Computed values

According to r2SCAN+rVV10, Pnnm NiSb2(110) on P63/mmc MnAs(10-10) has a work of interfacial separation of 1.43 J m⁻², a shortest interatomic distance across the interface of 2.35 Å and a contact potential difference Φ(NiSb2) − Φ(MnAs) of -0.26 eV. According to r2SCAN+rVV10, an Os(0001)/MgF2(110) (rutile structure) stack (remark: this method failed a lab check: a work of adhesion's change between two substrates) has a work of separation (WoS) of 0.68 J m⁻², an effective work of adhesion min(W_sep, 2γ_metal) of 0.68 J m⁻² and a Young–Dupré contact angle of 144 deg. At the r2SCAN+rVV10 level, MnTiO3(10-14) (R-3) with a LaPd3(110) (Pm-3m) overlayer (remark: this method failed a lab check: work of separation) shows a work of interfacial separation of 1.49 J m⁻². At the r2SCAN+rVV10 level, PbSe(110) (Fm-3m) with a GaN(110) (F-43m) overlayer shows a work of interfacial separation of 1.26 J m⁻², a shortest interatomic distance across the interface of 2.43 Å and an interface dipole Δ of 0.62 eV. At the r2SCAN+rVV10 level, a Cr(110)/W-ended WC(0001) (tungsten carbide structure) stack shows a work of separation (WoS) of 4.89 J m⁻², an effective work of adhesion min(W_sep, 2γ_metal) of 4.89 J m⁻², a Young–Dupré contact angle of 56 deg and an interlayer distance at the interface of 2.32 Å. At the r2SCAN+rVV10 level, Cmcm ZrSi(111) on Fdd2 PtF4(110) (remark: this method failed a lab check: work of separation) shows a work of interfacial separation of 6.14 J m⁻². At the r2SCAN+rVV10 level, TlInS2(0001) (P63/mmc) with a TaNi2(110) (I4/mmm) overlayer (remark: this method failed a lab check: work of separation) shows a work of interfacial separation of 0.81 J m⁻². According to r2SCAN+rVV10, BeTe(110) (F-43m) with an AlInP2(112) (P-4m2) [zincblende (110)] overlayer has a work of separation (WoS) of 1.58 J m⁻², a shortest interatomic distance across the interface of 2.14 Å and an interface dipole Δ of 0.00 eV.